DFT results

titanium orthosilicate (F4̄3m, cubic), neutral point defect Si_Ti, 24-atom cell, from the pure elements
functional: WC
ΔE_f: 1.87 eV

MnFeGa (I4mm, tetragonal), neutral point defect V_Ga, 27-atom cell, from the pure elements
functional: PET-OMat-S (machine-learned potential)
ΔE_f: 1.64 eV

LuPtSn (P31m, trigonal), neutral point defect Pt_Sn, 27-atom cell, from the pure elements
functional: PBEsol
ΔE_f: 0.31 eV

CeCr2CSi2 (P4/mmm), neutral Si-on-C antisite, 24-atom cell, from the pure elements
functional: HSE06
remark: doubtful: it includes the strain energy of another functional's geometry
ΔE_f: 1.56 eV

BaAg₂GeSSe₃ (P1, triclinic), neutral point defect V_Se (site 1 of 3), 32-atom cell, from the pure elements
functional: PBEsol
ΔE_f: 1.53 eV

RbKSe₅ (Cm, monoclinic), neutral point defect V_Rb, 28-atom cell, from the pure elements
functional: r2SCAN
ΔE_f: 3.09 eV

Cd₅ZnSTe₅ (P3m1, trigonal), neutral point defect S_Te (site 2 of 5), 36-atom cell, from the pure elements
functional: PET-OMat-S (machine-learned potential)
ΔE_f: 0.02 eV

Ta5W2VC8 (Cm), neutral W vacancy (site 1 of 2), 48-atom cell, from the pure elements
functional: HSE06
remark: doubtful: it includes the strain energy of another functional's geometry
ΔE_f: 2.15 eV

ordered NbSnS₃.₅Se₀.₅ (P3m1, trigonal), neutral point defect V_Nb (next to 3 S and 3 Se), 36-atom cell, from the pure elements
functional: vdW-DF2
remark: doubtful: it includes the strain energy of another functional's geometry
ΔE_f: 3.46 eV

Y2Pt3ZnGa4 (P-4m2), neutral Y vacancy, 30-atom cell, from the pure elements
functional: PET-OMAD-S (machine-learned potential)
remark: doubtful: it relaxed to a cell whose proportions differ from the given one's by over 8%
ΔE_f: 4.03 eV

Ta₂Pd₉Au (P4/mmm, tetragonal), neutral point defect V_Pd (site 4 of 4), 24-atom cell, from the pure elements
functional: PET-MAD-S 1.6 (machine-learned potential)
ΔE_f: 2.09 eV

Y₈PTe₄Se₃ (R3̄m, rhombohedral), neutral point defect V_Y (next to 3 Se and 3 Te), 32-atom cell, from the pure elements
functional: r2SCAN+SOC
remark: doubtful: it includes the strain energy of another functional's geometry
ΔE_f: 0.82 eV

Ba3ScFe2O9 (P-3m1), neutral Ba vacancy (site 1 of 2), 30-atom cell, from the pure elements
functional: OFR2
remark: doubtful: it includes the strain energy of another functional's geometry
ΔE_f: 8.48 eV

InAl5 (P4/mmm), neutral In-on-Al antisite (site 3 of 3), 54-atom cell, In-rich
functional: HSE06
remark: doubtful: it includes the strain energy of another functional's geometry
ΔE_f: 0.57 eV

Pd₆SnSb₂ (P6̄2m, hexagonal), neutral point defect V_Pd (12-fold site), 27-atom cell, from the pure elements
functional: r2SCAN
ΔE_f: 0.88 eV

YAsTe (P4/nmm, tetragonal), neutral point defect As_Te, 48-atom cell, from the pure elements
functional: r2SCAN
remark: doubtful: the cells may differ in a second way, such as a distortion that only some of them made, so their differences needn't come from the stated change
ΔE_f: 0.81 eV

ordered ZnSe₀.₂₅Te₀.₇₅ (P4̄3m, cubic), neutral point defect Te_Se, 32-atom cell, from the pure elements
functional: LDA
remark: doubtful: it includes the strain energy of another functional's geometry
ΔE_f: 0.29 eV

Zr₄VC₂N₃ (Imm2, orthorhombic), neutral point defect Vac_Zr (site 4 of 4), 30-atom cell, from the pure elements
functional: PET-MAD-S 1.6 (machine-learned potential)
ΔE_f: 3.14 eV

TiCrCo₂ (P4/mmm, tetragonal), neutral point defect V_Cr, 32-atom cell, from the pure elements
functional: PBEsol
ΔE_f: 1.91 eV

Ge5Si2 (Imm2), neutral Ge vacancy (site 5 of 6), 28-atom cell, Ge-rich
functional: PET-MAD-S 1.6 (machine-learned potential)
ΔE_f: 2.84 eV

ordered Mg₀.₄Cd₀.₆S (Imm2, orthorhombic), neutral point defect Cd_Mg, 30-atom cell, from the pure elements
functional: MACE-MPA-0 (machine-learned potential)
ΔE_f: 1.55 eV

ordered Mg₀.₅Cd₀.₅S (P3m1, trigonal), neutral point defect Mg_Cd (site 1 of 2), 32-atom cell, from the pure elements
functional: HSE06
ΔE_f: -1.64 eV

PrCo2Si2 (I4/mmm), neutral Co vacancy, 25-atom cell, from the pure elements
functional: SevenNet-l3i5 (machine-learned potential)
ΔE_f: 1.44 eV

VMo₃Ge₅Si₃ (Pm, monoclinic), neutral vanadium-on-molybdenum antisite (site 1 of 3), 24-atom cell, from the pure elements
functional: HSE06
remark: doubtful: it includes the strain energy of another functional's geometry
ΔE_f: 0.40 eV

ZrIrCo4 (F-43m), neutral Ir vacancy, 24-atom cell, from the pure elements
functional: WC
remark: doubtful: it includes the strain energy of another functional's geometry
ΔE_f: 2.85 eV

TiMo₅IrAg (Pmm2, orthorhombic), neutral point defect V_Ag, 32-atom cell, from the pure elements
functional: SevenNet-0 (machine-learned potential)
ΔE_f: 0.90 eV

YGa5Al (P4/mmm), neutral Ga-on-Y antisite, 28-atom cell, from the pure elements
functional: MS-PBEl
remark: doubtful: it includes the strain energy of another functional's geometry
ΔE_f: 2.38 eV

ordered Hf₀.₇₅Zr₀.₂₅S₁.₂₅Se₀.₇₅ (P3m1, trigonal), neutral point defect V_S (site 5 of 5), 36-atom cell, from the pure elements
functional: mBEEF
remark: doubtful: it includes the strain energy of another functional's geometry
ΔE_f: 3.66 eV

Sr₄AuZn₃ (Pmm2, orthorhombic), neutral point defect V_Zn (site 3 of 3), 32-atom cell, from the pure elements
functional: r2SCAN+SOC
remark: doubtful: it includes the strain energy of another functional's geometry
ΔE_f: 0.70 eV

RbEuS₂O₈ (C2/c, monoclinic), neutral point defect V_O (site 2 of 4), 48-atom cell, from the pure elements
functional: SevenNet-0 (machine-learned potential)
ΔE_f: 2.18 eV

LiCl₂ (P1̄, triclinic), neutral point defect V_Cl (1-fold site), 24-atom cell, Li-rich
functional: PBEsol
ΔE_f: -0.77 eV

CaCr2B6 (Immm), neutral Cr vacancy, 27-atom cell, from the pure elements
functional: HSE06
remark: doubtful: it includes the strain energy of another functional's geometry
ΔE_f: 2.17 eV